Computed values

Task: estimate the PBEsol on r2SCAN+rVV10 geometries result for a free-standing (112) film of 8 cation layers cut from tetragonal (P42/nmc) ZrO2 (indexed on a 3.6 × 3.6 × 5.2 Å cell, 2×1 cell, bare) (remark: not checked against measurements).
Answer: parent bulk phase energy with the monoclinic (P21/c) bulk set to zero 78.7 meV per cation

Q: What does r2SCAN + one-dimensional multiphonon theory with HSE06 coupling give for Cr on Si's site in α-quartz SiO2 in P3221 (net spin 2 μB at charge 0 and 3 μB at charge -1) (remark: from an extrapolated curve; other routes probably dominate; such values missed their lab check badly, and real capture can be far faster)?
A: The hole-capture cross section of the -1 charge state at 300 K, direct multiphonon process is 1.5e-22 cm².

Q: What does ωB97M-V//r2SCAN+rVV10 give for F₂ adsorbed on a freestanding MoS₂ monolayer with one S vacancy per 16 top-layer S sites (coverage 0.72 per nm², reacted: split into 2 × F (on Mo), 1 F-F bond opened) (remark: not checked against measurements)?
A: The E_ads for reactive adsorption from the gas phase (negative if exothermic) is -5.07 eV.

Task: estimate the DFT-r2SCAN result for an O atom (bonded to 3 In and 1 Zn; 3.15 Å from the defect) at an O vacancy (charge +2; the missing O was bonded to 1 In and 3 Zn; nearest metals Zn at 2.0 Å, Zn at 2.2 Å, Zn at 2.5 Å, In at 2.6 Å and Zn at 3.4 Å) in a-InZnO (In:Zn = 1:1) (remark: such values missed their lab check; a learned potential made the glass).
Answer: C_Q (e²qQ/h) of ¹⁷O -2.57 MHz and EFG asymmetry parameter η 0.39